DFT results

## Ga3As2Sb (space group Imm2), (010) surface plane, film 12.6 angstroms in thickness
LDA results
electron affinity (EA): 4.23 eV

## ordered Mg0.5Zn0.5O (space group C2/m), (010) surface plane, film 7.5 angstroms in thickness
PW91 results
electron affinity (EA): 3.50 eV

## ZrHf2CN2 (space group P3m1), Bi replacing Hf (Bi_Hf) (next to 3 C and 3 N), substitution level 1/8
PBEsol results
mean density of states in a window of roughly ±0.4 eV centred on EF: 0.253 states/eV per atom

## Ga2InScO6 (space group R3), N replacing O (N_O) (site 2 of 2), N doping level: 8.33%
PBEsol results
unit-cell edge length a: 5.232 angstrom
length of lattice vector c: 13.82 angstrom
average distance from the impurity site to the 4 nearest atoms: 2.115 angstrom
change in cell volume per atom: 1.023 %

## SnScGeSbTe5 (space group P3m1)
rVV10 results
incompressibility: 40 GPa

## Cu3InO2 (space group P2), (100) surface plane, film 9.1 angstroms in thickness
PBE results
avg. NN distance rNN: 1.933 angstrom
slab thickness d between the centres of the outermost atoms: 7.506 angstrom
separation of the closest pair of atoms: 1.822 angstrom

## BiSbSe2Te (space group P2/m), sheet, 2 layers
PBEsol+D3(BJ) results
E_vac − E_VBM: 5.32 eV

## graphite (C) (space group P63/mmc)
r²SCAN+rVV10 results
theoretical band-gap energy: 0.00 eV
lab value: band gap = 0.0 eV (graphite, 0 K)

## Al5Ta3 (space group P4/mmm), Si replacing Al (Si_Al) (next to 6 Al and 6 Ta), substitution level 1/20
LDA results
remark: doubtful: it includes the strain energy of another functional's geometry
substitution energy E_sub: 0.21 eV

## magnesium silicon phosphide (space group Pna21), (010) surface plane, film 8.1 angstroms in thickness
PBE results
electron affinity (EA): 4.00 eV

## ordered W0.5Mo0.5Ru3 (space group P-6m2), neutral Ru monovacancy (V_Ru) (site 1 of 2), 24 atoms per supercell, pure elements as reference
MACE-MPA-0 (machine-learned potential) results
defect formation energy: 2.79 eV

## KSbSe2 (space group P2/c), Br replacing Se (Br_Se) (site 2 of 2), substitution level 1/16
MACE-MPA-0 (machine-learned potential) results
substitution energy E_sub: -0.68 eV